Computed values

## Si5Ge3 (space group P-43m), +1.2% biaxial strain in the (111) plane
revPBE results
calculated VBM–CBM gap: 0.55 eV

## MnFeC$_{2}$O$_{6}$ (space group R$\bar{3}$, no. 148)
DFT-PBE results
ΔH$_{f}$: -1.33 eV atom⁻¹

## CoCuAl$_{2}$ (space group P4/mmm, no. 123)
MACE-MPA-0 (machine-learned potential) results
lowest q = 0 optical phonon frequency ν$_{opt}$ (minus sign if imaginary): 110.9 cm⁻¹

## orthorhombic cobalt diantimonide, +2% [010] uniaxial strain
DFT-PBEsol results
longest Co–X distance (X = first-shell neighbor): 2.546 angstrom
avg. transverse strain ε$_{T}$: -0.348 %

## W$_{3}$MoO$_{12}$ (space group Amm2, no. 38), -1% [100] uniaxial strain
DFT-PBEsol results
remark: doubtful
m$_{h}$* (harmonic average over directions): 1.626 m0

## Co$_{3}$NiSi$_{8}$ (space group I4/mmm, no. 139), +1.5% [110] uniaxial strain, lateral dimensions fixed
DFT-PBE results
density of states N(E) averaged over approximately E$_{F}$ ± 0.4 eV: 0.285 states/eV per atom
strain energy: 2.560 meV/atom
uniaxial tensile stress (negative in compression): 4.045 GPa

## CdZnS2 (space group P-4m2), -4.5% biaxial strain in the (001) plane, other dimensions held
Stillinger-Weber (force field) results
strain energy: 51.11 meV/atom
average in-plane stress (σ$_{xx}$ + σ$_{yy}$)/2 (tensile > 0): -8.751 GPa

## diindium trioxide (space group C2/m, no. 12)
DFT-PBEsol results
energy relative to the Ia$\bar{3}$ phase: 92.93 meV/atom

## Cd$_{2}$SeTe (space group Cm, no. 8), (001)-plane biaxial strain: +1%
HSE06@PBE results
calculated VBM–CBM gap: 1.13 eV

## CdZnO$_{2}$ (space group Pmc2$_{1}$, no. 26), +0.5% [100] uniaxial strain
PW91 results
calculated lowest direct band-gap energy E$_{dir}$: 0.182 eV

## SnSi$_{4}$Ge$_{5}$ (space group I$\bar{4}$, no. 82)
GFN1-xTB (tight binding) results
remark: doubtful
electron band mass: 0.32 m0

## Al$_{3}$PAs$_{2}$ (space group I$\bar{4}$m2, no. 119)
r2SCAN+rVV10 results
second-order elastic constant C$_{33}$: 124.2 GPa
second-order elastic constant C$_{44}$: 60.51 GPa
Poisson's ratio ν$_{H}$ in the Hill approximation: 0.262
Vickers hardness predicted by an empirical model: 7.063 GPa
polycrystalline P-wave velocity: 6.625 km s⁻¹
aggregate shear-wave velocity V$_{S}$: 3.762 km s⁻¹